First-principles data

Formula; Space group; System; Method; Result; measured
RbSn2F5; I4/mmm; -; r2SCAN+rVV10; volume 17.1 Å3/atom; -
BaRu2H7; Cmmm; -; r²SCAN; volume 9.4 Å3/atom; -
TmRh3B2; P6/mmm; -; r2SCAN, Reuss's bound at 300 K; r2SCAN Reuss-averaged bulk modulus at room temperature 220.2 GPa; -
KOCN; R3m; -; HSE06; theoretical band gap 5.81 eV; -
ThP2O7; P2_12_12_1; -; r²SCAN; "calculated density 3.87 g/cm³; formation energy ΔE_cp relative to the most competing phases 12 meV/atom; cohesive energy 6.23 eV atom⁻¹"; ThP2O7 (α, cubic, Pa-3): density = 4.06 g/cm³ (powder)
KLi3Br4; I-42m; -; G0W0 from r2SCAN; "minimum over k of E_c(k) − E_v(k) in r2SCAN-based G0W0 7.38 eV; offset of the smallest direct gap above the band gap in G0W0 starting from r2SCAN 0.00 eV"; -
RbZn2Cl5; P31m; -; r²SCAN; formation enthalpy -1.62 eV atom⁻¹; -
LiZnP; F-43m; -; r2SCAN+rVV10, for one domain at 0 K; magnitude of d_33 along [001] 0.0 pC/N; -
Na2LiMg3Sb3; P-6; -; PBEsol; net magnetization 0.00 μ_B/atom; -
LiHg2Zn; Cmcm; -; r²SCAN; formation enthalpy -0.17 eV atom⁻¹; -
InI; Cmcm; -; r2SCAN+rVV10; "calculated density 5.58 g/cm³; formation energy ΔE_cp relative to the most competing phases -50 meV/atom; cohesive energy 2.57 eV atom⁻¹"; density = 5.32 g/cm³, cohesive energy = 2.35 eV per atom
KMgScF6; F-43m; temperature: 300; Boltzmann equation in PET-MAD (on a structure that the potential relaxed and DFT didn't); phonon mean free path at 50% cumulative lattice thermal conductivity at room temperature (BTE, machine-learning potential) 4.1 nm; -
Hf4ON4; Cm; -; r2SCAN+rVV10; formation enthalpy -2.21 eV atom⁻¹; -
KTl3; Pm-3m; -; a learned potential, on a structure that the potential relaxed and DFT didn't; "volume after relaxation with a machine-learning interatomic potential instead of DFT 29.36 Å3/atom; MLFF formation energy E_form of the MLFF-optimised structure without DFT re-optimisation -0.043 eV atom⁻¹; energy relative to competing phases from a machine-learning potential, on a geometry optimized with the potential but not with DFT 73 meV/atom"; -
BaZrTeO6; P312; -; r²SCAN; "shear modulus of elasticity 37 GPa; modulus of elasticity in tension 99 GPa"; -
LiPO2F2; C2/m; gap: G0W0; the Bethe-Salpeter equation (on r2SCAN's bands); "BSE-calculated electron–hole binding energy of the lowest-lying spin-singlet exciton 2.298 eV; first bright exciton energy above S_1 102 meV; offset above S_1 of the lowest singlet exciton that is not optically dark 102 meV; total oscillator strength f_tot of the first bright exciton 0.42 per nm³; first bright exciton's oscillator strength in its most strongly absorbed polarisation 1.2 per nm³; ΔE_ST 407.8 meV"; -
NaLaRhH6; Pmmm; -; PBEsol; volume 10.5 Å3/atom; -
Zn2(AsO3)(OH); P1; -; G0W0 from r2SCAN; "minimum over k of E_c(k) − E_v(k) in r2SCAN-based G0W0 6.48 eV; offset of the smallest direct gap above the band gap in G0W0 starting from r2SCAN 0.14 eV"; -
PbTaS2; P-6m2; -; rev-vdW-DF2; formation enthalpy -0.94 eV atom⁻¹; -
K2ZnSn; Cmcm; -; HSE06; theoretical smallest valence-to-conduction band separation at the same k-point 0.95 eV; -
CsCl-type TiRu; -; -; r²SCAN; "Drude plasma frequency calculated with r2SCAN 4.73 eV; r2SCAN square-wire resistivity ρ (w = 8 nm, T = 300 K) 25.7 μΩ cm; ρ_ph(77 K) from Ziman's formula with r2SCAN 0.47 μΩ cm; r2SCAN relative temperature coefficient of the electron-phonon resistivity, d(ln ρ)/dT, at room temperature 0.40 % per K; r2SCAN Drude scattering time τ at room temperature 42.0 fs; r2SCAN electrical resistivity anisotropy ratio (max/min) 1"; -
Li2HfWO6; R3; -; r²SCAN; "high-frequency dielectric constant 4.72; lowest zone-centre optical mode frequency 146 cm^-1; highest Γ-point phonon frequency including LO–TO splitting 907 cm^-1; average polar-mode frequency ⟨ω⟩ 186 cm^-1"; -
CaAlSnH; P3m1; -; r2SCAN+rVV10; conduction-band effective mass 0.29 m0; -
Na2AlO2; R-3m; -; r2SCAN+rVV10, from the optical spectrum; plasma frequency ω_p of the free electrons 3.73 eV; -
Li2CaGeO4; I-42m; -; r²SCAN; "calculated density 3.66 g/cm³; formation energy ΔE_cp relative to the most competing phases -15 meV/atom; cohesive energy 5.01 eV atom⁻¹"; -
ordered GeI0.5Cl1.5; Pm; -; r2SCAN+rVV10; theoretical E_P at the smallest direct gap 1.16 eV; -
FeP4; C2221; -; r²SCAN; theoretical smallest valence-to-conduction band separation at the same k-point 1.35 eV; FeP4 (monoclinic, P21/c): band gap = 0.32 eV (300 K, thermal gap, twice the resistivity activation energy, resistivity vs temperature)
CsAlSiO4; F-43m; -; r²SCAN; formation enthalpy -2.99 eV atom⁻¹; -
Li5TiB4; R-3m; -; r²SCAN; "calculated density 1.56 g/cm³; formation energy ΔE_cp relative to the most competing phases 15 meV/atom; cohesive energy 4.15 eV atom⁻¹; electronic DOS g(E_F) 0.22 per eV per atom"; -
Si5H4; Imm2; -; HSE06; theoretical smallest valence-to-conduction band separation at the same k-point 2.61 eV; -
CsCuMoS4; I-4; -; r2SCAN+rVV10; volume 25.8 Å3/atom; -
TlAl2AsSe6; P1; -; r2SCAN+rVV10; volume 26.7 Å3/atom; -